Computed values

* AsSe<sub>2</sub> [C2/m], isolated sheet, 3L: DFT (LDA) electron affinity 4.43 eV
* (11-20)-oriented SrGa<sub>2</sub>Si<sub>2</sub> surface [P-3m1], 8.4-Å-thick slab: DFT-r2SCAN electron affinity 3.24 eV
* (010)-oriented K<sub>2</sub>CaSn<sub>2</sub>S<sub>4</sub> surface [C2/m], 4.0-Å-thick slab: DFT-HSE06 electron affinity 2.82 eV
* (11-20)-oriented LaTlSeTe surface [R3m], 6.7-Å-thick slab: DFT-r2SCAN electron affinity 3.07 eV
* (010)-oriented Pb<sub>2</sub>HgS<sub>3</sub> surface [C2/m], 14.8-Å-thick slab: DFT-PBEsol electron affinity 4.24 eV
* BaHfAs2 [P63/mmc], (11-20) surface, 10.0 Å film: DFT-HSE06 (remark: doubtful) electron affinity 3.15 eV
* (010)-oriented SnSi<sub>6</sub>C surface [Cm], 3.6-Å-thick slab: DFT-HSE06 electron affinity 4.10 eV
* Ba2GeO4 [I4/mmm], (001) surface, 19.4 Å film: MS-PBEl electron affinity 0.67 eV
* silicon ditelluride [P2<sub>1</sub>/c], isolated sheet, 2L: rVV10 electron affinity 4.28 eV
* (11-20)-oriented InAsF<sub>6</sub> surface [R-3], 15.2-Å-thick slab: DFT (LDA) electron affinity 4.43 eV
* CsPbCl2Br [P4/mbm], (101) surface, 9.4 Å film: optB86b-vdW electron affinity 2.88 eV
* Sr5Se4Te [I4/m], (100) surface, 9.9 Å film: HSE12s+SOC electron affinity 2.01 eV
* VTe<sub>2</sub>H [R3m], isolated sheet, 2L: r2SCAN+D3(BJ) electron affinity 4.11 eV
* (110)-oriented AuO surface [P2<sub>1</sub>/c], 14.0-Å-thick slab: HISS electron affinity 6.38 eV
* Cu2SnBr6 [R-3], sheet, 1 layer: rVV10 electron affinity 5.96 eV
* (100)-oriented CsK<sub>2</sub>AsO<sub>4</sub> surface [I-42m], 9.6-Å-thick slab: DFT-HSE06 electron affinity 1.87 eV
* Hg3Zn2Te5 [I-4m2], (100) surface, 8.9 Å film: DFT-HSE06 electron affinity 3.85 eV
* LiScI<sub>4</sub> [C2/m], isolated sheet, layer count 1: sX-LDA electron affinity 4.44 eV
* (010)-oriented CaCuBi surface [Pnma], 9.2-Å-thick slab: HISS electron affinity 3.22 eV
* Nb<sub>3</sub>TeCl<sub>7</sub>, neutral vacant Cl site (Va<sub>Cl</sub>) (site 2 of 3) in a sheet, cell size N<sub>atoms</sub> = 33: HSE12 (remark: doubtful: differences from other cells or methods may come from unequal k-meshes, smearings or other settings) electron affinity 4.55 eV
* CdHg4SSe4 [Imm2], (010) surface, 4.3 Å film: HSE12s electron affinity 4.02 eV
* MgCuP [P63mc], (11-20) surface, 11.8 Å film: DFT-PBEsol electron affinity 3.15 eV
* (100)-oriented Ag<sub>2</sub>GeSSe<sub>2</sub> surface [Cmc2<sub>1</sub>], 18.2-Å-thick slab: HISS (remark: doubtful: this k-mesh is coarse for a metal) electron affinity 4.35 eV
* (010)-oriented RbTlAu<sub>2</sub>I<sub>4</sub> surface [I222], 12.8-Å-thick slab: DFT-r2SCAN electron affinity 3.09 eV